compound	case	method	remark	defect level (+3/+2) above EV of a-InGaZnO4 [eV]
C substituting for O, with H added, near the a-SiO2/a-InGaZnO4 interface	at a depth of 1.2 Å in amorphous SiO2 from interface 1	r2SCAN	one site in one model; one charge is only metastable; the passivant doesn't stay bonded at the defect; a nearby site is lower; a lower state of another sort isn't counted; includes a wider rearrangement of the stack; an unsure charge correction; its depth differs with its charge; the same calculation in HSE06 missed its lab check	2.27